compound & symmetry & method & work function [eV] \\
\hline
(010)-oriented orthorhombic FeNi₂Pt surface & Cmcm, #63 & DFT (r2SCAN) & 4.83 \\
(211)-oriented cubic Rh₃Ga₇ surface & Im3̄m, #229 & DFT (r2SCAN) & 4.26 \\
(0001)-oriented rhombohedral NaZrSe₂ surface & R3̄m, #166 & DFT (r2SCAN) & 1.90 \\
(111)-oriented monoclinic Sr₄Ta₃VO₁₂ surface & C2/m, #12 & DFT (r2SCAN) & 1.81 \\